Simulation summary

Calculations on the reaction NH3* → NH2* + H* on Al-terminated θ-CuAl2(001) with harmonic transition-state theory on optB88-vdW//rev-vdW-DF2 (remark: the same calculation in rev-vdW-DF2 missed its lab check on barriers) yield a decadic logarithm of the forward rate coefficient in s⁻¹ at 200 °C of 5.4, a decadic logarithm of the forward rate coefficient in s⁻¹ at 300 °C of 6.7, a decadic logarithm of the forward rate coefficient in s⁻¹ at 400 °C of 7.6, a log10 kb (s⁻¹ per site, unit coverages) at 300 °C of 1.7 and a log10 of the fraction of gas-phase collisions with the surface that lead to reaction at 300 °C of -1.5.
With harmonic transition-state theory on r²SCAN+rVV10//rev-vdW-DF2, we obtain for the reaction RuF5* + Si(CH3)3* → RuF4* + SiF(CH3)3* on Ru(0001) (remark: the same calculation in rev-vdW-DF2 missed its lab check on barriers; a lower minimum lies just before the saddle; further bonds break past the saddle) a lg(kf/s⁻¹) at 200 °C, site-normalised, unit coverages of 6.9, a lg(kf/s⁻¹) at 300 °C, site-normalised, unit coverages of 7.9 and a lg(kf/s⁻¹) at 400 °C, site-normalised, unit coverages of 8.7.
With harmonic transition-state theory on optB88-vdW//rev-vdW-DF2, we obtain for HCOOH* dissociation to COOH* + H* on Cl/Mo(110) with 5.3 Cl atoms/nm² (1.12 nm² surface supercell) (remark: the same calculation in rev-vdW-DF2 missed its lab check on clean surfaces' barriers; the layer rearranges into a higher form than its reference, and a lower one may exist; the barrier may be too high, as the path starts above the reactants' lowest state) a decadic logarithm of the forward rate coefficient in s⁻¹ at 200 °C of 9.5, a decadic logarithm of the forward rate coefficient in s⁻¹ at 300 °C of 10.2 and a decadic logarithm of the forward rate coefficient in s⁻¹ at 400 °C of 10.6.
Calculations on the reaction RhCl* + H* → Rh* + HCl* on Rh(111) with harmonic transition-state theory on RPBE//rev-vdW-DF2 (remark: only an estimate, as no saddle converged) yield a lg(kf/s⁻¹) at 200 °C, site-normalised, unit coverages of 0.1, a lg(kf/s⁻¹) at 300 °C, site-normalised, unit coverages of 2.8, a lg(kf/s⁻¹) at 400 °C, site-normalised, unit coverages of 4.5 and a log10 kb (s⁻¹ per site, unit coverages) at 300 °C of 13.1.
With harmonic transition-state theory on optB88-vdW//rev-vdW-DF2, we obtain for the cleavage of adsorbed CH3NCH into adsorbed CH3NC and one H adatom on the Si-terminated (021) face of TiSi2 in the C49 structure (lattice constants ordered a < c < b) (remark: the same calculation in rev-vdW-DF2 missed its lab check on barriers) a decadic logarithm of the forward rate coefficient in s⁻¹ at 200 °C of 5.9, a decadic logarithm of the forward rate coefficient in s⁻¹ at 300 °C of 7.1, a decadic logarithm of the forward rate coefficient in s⁻¹ at 400 °C of 7.9 and a log10 kb (s⁻¹ per site, unit coverages) at 300 °C of 9.1.
With harmonic transition-state theory on r²SCAN+rVV10//rev-vdW-DF2, we obtain for CH3CH(CH3)OH* dissociation to CH3C(CH3)OH* + H* on F/Ir(111) with 11.6 F atoms/nm² (1.03 nm² surface supercell) (remark: the same calculation in rev-vdW-DF2 missed its lab check on clean surfaces' barriers; the barrier may be too low, as DFT didn't follow the whole path; may be too fast, as any rise to the separated fragments isn't counted) a decadic logarithm of the forward rate coefficient in s⁻¹ at 200 °C of 8.2, a decadic logarithm of the forward rate coefficient in s⁻¹ at 300 °C of 9.1 and a decadic logarithm of the forward rate coefficient in s⁻¹ at 400 °C of 9.7.
With harmonic transition-state theory on r²SCAN+rVV10//rev-vdW-DF2, we obtain for SiBr2Cl(ads) → SiBr2(ads) + Cl(ads) on Si-terminated NbSi2(10-12) (remark: the same calculation in rev-vdW-DF2 missed its lab check on barriers) a decadic logarithm of the forward rate coefficient in s⁻¹ at 200 °C of 9.9, a decadic logarithm of the forward rate coefficient in s⁻¹ at 300 °C of 10.3, a decadic logarithm of the forward rate coefficient in s⁻¹ at 400 °C of 10.6 and a log10 kb (s⁻¹ per site, unit coverages) at 300 °C of 6.7.
Calculations on the surface reaction CH3N(CH)NH_ads → CH3N(CH)N_ads + H_ads on single-crystal Pt(111) with harmonic transition-state theory on rev-vdW-DF2 (remark: this method missed its lab check on barriers) yield a decadic logarithm of the forward rate coefficient in s⁻¹ at 200 °C of 5.7, a decadic logarithm of the forward rate coefficient in s⁻¹ at 300 °C of 7.1, a decadic logarithm of the forward rate coefficient in s⁻¹ at 400 °C of 8.0 and a log10 kb (s⁻¹ per site, unit coverages) at 300 °C of 7.2.